{"formula": "NbSiSe", "sg": "P4/nmm", "case": "(001)-plane biaxial strain: -0.8%", "xc": "r2SCAN+D3(BJ)", "perpendicular strain ε⊥ along the (001) normal [%]": 0.822}
{"formula": "Ir₄CoAl₅", "sg": "P4/mmm", "case": "(001)-plane biaxial strain: +2.4%", "xc": "r²SCAN", "perpendicular strain ε⊥ along the (001) normal [%]": -1.614}